Simulation summary

| Compound | Symmetry | Theory | Magnetic moment [μ_B/atom] |
|---|---|---|---|
| Cl6 H4 N1 Re1 | C2/c, no. 15 | r²SCAN+rVV10 | 0.17 |